Compound & Symmetry & Case & Functional & Result \\
\hline
Ge2Se3S & I41/acd, No. 142 & - & HSE & calculated Eg^dir 2.29 eV \\
rubidium gallium telluride (Rb2Ga7Te) & Cmce, No. 64 & - & r²SCAN+rVV10 & total magnetic moment per atom 0.0 μB/atom \\
Y8MgCd3Se16 & P-4m2 & - & HSE & calculated Eg (with SOC) 1.48 eV \\
iron oxide (Fe10O11) & C2, No. 5 & (001) face & r²SCAN+U+rVV10 & specific surface energy 0.3 J/m^2 \\
nickel aluminum titanium oxide (NiAl6TiO12) & R3, No. 146 & - & r²SCAN & elastic shear modulus 140 GPa; Young's modulus (Y) 353 GPa \\
CuRbGeS3 & C2/c, No. 15 & - & r²SCAN & B0 34 GPa \\
HgCdIn4Se8 & F-43m & - & r²SCAN+rVV10 & volumetric mass density 6.30 g/cm^3; formation energy ΔEcp relative to the most competing phases 5 meV per atom; cohesion energy 3.09 eV per atom \\
OsIr & P-6m2 & - & r²SCAN & volumetric mass density 22.51 g/cm^3; formation energy ΔEcp relative to the most competing phases 44 meV per atom; cohesion energy 7.59 eV per atom; total DOS at the Fermi energy 0.69 per eV per atom \\
Ba5Ta2O9I2 & P63/mmc & - & r²SCAN & volumetric mass density 5.74 g/cm^3; formation energy ΔEcp relative to the most competing phases -21 meV per atom; cohesion energy 6.09 eV per atom \\
silver zinc aluminum telluride (AgZn2AlTe4) & I-4, No. 82 & - & HSE06+D3 & total magnetic moment per atom 0.0 μB/atom \\
Al16In15TcSb31Te & Cm, No. 8 & - & r²SCAN+rVV10 & volume 32 Å^3/atom \\
Fe4As5Te3 & P1, No. 1 & - & r²SCAN & B0 115 GPa \\
rubidium rhodium tin oxide (RbRhSnO4) & P21/m, No. 11 & - & r²SCAN & calculated Eg^dir 2.00 eV \\
LiRhAl2 & Cmcm & (221) surface & r²SCAN & specific surface energy 1.3 J/m^2 \\
Ni4N & Pm-3m & (100) surface & r²SCAN & r2SCAN molecular adsorption energy of H2 -0.86 eV \\
cesium potassium tantalum selenide (CsK2TaSe4) & Ama2, No. 40 & - & HSE & calculated Eg^dir 3.22 eV; calculated Eg (with SOC) 3.02 eV \\